First-principles data

| formula | case | theory | remark | binding energy of the Co 2p3/2 photoemission line (zero at the Fermi level, calibrated using one measured line) [eV] |
|---|---|---|---|---|
| clean Co(0001) | surface Co atom (bonded to 9 Co, and to C of the adsorbate; level with the adsorbate-free surface's top heavy atom; one of 3 alike) beside the adsorbed product of the step AlMe3 → AlMe2* + Me*, coverage 1.19 × 10¹⁴ cm⁻² | PBEsol ΔSCF on r²SCAN+rVV10 geometries | its lab check passed, but had no case like this; its calibration, in a metal, may not carry over; the product may have lower forms; about the mean of a spin-split line | 778.19 |